Computed values

- pyrite-type NiS2 (Pa-3): r2SCAN shortest S–S bond length 2.07 angstrom, minimum Ni–S interatomic distance 2.40 angstrom
- YbMn₂Si₂ (I4/mmm, no. 139): r2SCAN shortest Si–Si bond length 2.38 angstrom, minimum Mn–Si interatomic distance 2.45 angstrom, minimum Yb–Si interatomic distance 3.07 angstrom
- ThCu₂Si₂ (I4/mmm, no. 139): r2SCAN shortest Si–Si bond length 2.39 angstrom, minimum Cu–Si interatomic distance 2.40 angstrom, minimum Th–Si interatomic distance 3.15 angstrom
- Ce₂NI₃ (C2/m, no. 12): r2SCAN+rVV10 minimum Ce–N interatomic distance 2.29 angstrom, minimum Ce–I interatomic distance 3.22 angstrom